First-principles data

gaseous SbMe2Ph, name: dimethyl(phenyl)antimony by ωB97X-D3(BJ) -> shortest Sb-C distance (center to ligand) 2.134 Å, longest Sb-C distance (center to ligand) 2.140 Å, smallest C-Sb-C angle 95 degrees, largest C-Sb-C angle 96 degrees
In-Zn-O in the amorphous phase (In:Zn at. ratio 1:3), In atom (bonded to 5 O at 2.09 to 2.20 Å), defect-free quenched configuration #7 by r2SCAN (remark: such values missed their lab check, which had only other elements; a learned potential made the glass) -> quadrupole coupling C_Q of ¹¹⁵In -125 MHz, field-gradient asymmetry η 0.55
layered hexagonal phase of ZnO with aluminum on 8.33% of the cation sites and a compensating cation-vacancy concentration of 4.17% of those sites, constrained to stay flat, 0 GPa, Zn42Al4O48 quasirandom supercell, single configuration by LDA (remark: not checked against measurements) -> energy relative to the wurtzite phase 90.5 meV per formula unit
B diffusion along the Σ19 (116)[1-10] symmetric tilt grain boundary in bcc Mo by RPBE (remark: the same calculation in r2SCAN missed its lab check; may depend on the cell's width) -> activation energy including any defect formation (along [33-1]) 3.01 eV, activation energy in the easiest direction minus the bulk's 0.09 eV, activation energy in the easiest direction minus the bulk's, plus the segregation energy -3.01 eV
adsorbate layer of CH2CHCH2 on NiAl(100) with Al termination, supercell area of 1.0 nm² by RPBE//rev-vdW-DF2 (remark: not checked against measurements) -> mean formation energy per adsorbate (1.0 per nm², against CH4(g) and H2(g)) 2.30 eV, mean formation energy per adsorbate (2.0 per nm², against CH4(g) and H2(g)) 2.40 eV, mean formation energy per adsorbate (3.0 per nm², against CH4(g) and H2(g)) 2.50 eV, mean formation energy per adsorbate (4.0 per nm², against CH4(g) and H2(g)) 2.70 eV, mean formation energy per adsorbate (5.0 per nm², against CH4(g) and H2(g)) 3.13 eV, mean formation energy per adsorbate (6.0 per nm², against CH4(g) and H2(g)) 3.43 eV
the reaction Ir(CH2CHCH2)3* → Ir(CH2CHCH2)2(CH2CCH2)* + H* on Ir(111) precovered with 3.1 CH2CHCH2 per nm², 1.61 nm² cell by optB88-vdW//rev-vdW-DF2 (remark: the same calculation in rev-vdW-DF2 missed its lab check on clean surfaces' barriers) -> activation barrier from the adsorbed reactant 0.73 eV
a-InGaZnO (In:Ga:Zn = 5:1:3), O atom (bonded to 3 In and 1 Zn; to 4 In without the defect; 2.65 Å from the defect) at an O vacancy holding one H (charge -1; as H on metal; the missing O was bonded to 2 In and 2 Zn; nearest metals Zn at 1.7 Å, Zn at 2.0 Å, In at 2.3 Å, In at 2.4 Å and Ga at 3.5 Å) by HSE06 on r2SCAN geometries (remark: such values missed their lab check; a learned potential made the glass; it may ionize in a larger cell; metals trap two of the electrons, and in HSE06 such forms are almost never as stable as charge +1) -> quadrupole coupling C_Q of ¹⁷O -3.38 MHz
GaP (gallium phosphide), Ag on the Ga site, lowest-energy configuration for each charge state by r2SCAN (remark: not checked against measurements) -> isotropic principal value of the elastic dipole (positive if it expands the crystal) (charge -2, Fermi level at the valence band top) 2.7 eV